Simulation summary

Co₂FeAl in Fm3̄m, -3% biaxial strain in the (001) plane by EAM (force field) (remark: without LO-TO splitting) → highest-frequency Γ mode without LO–TO splitting 339 1/cm
Au2SnTe3 in Cmc21 by HSE06+D3(BJ) (remark: doubtful: the cells may differ in a second way, such as a distortion that only some of them made, so their differences needn't come from the stated change; without LO-TO splitting) → highest-frequency Γ mode without LO–TO splitting 205 1/cm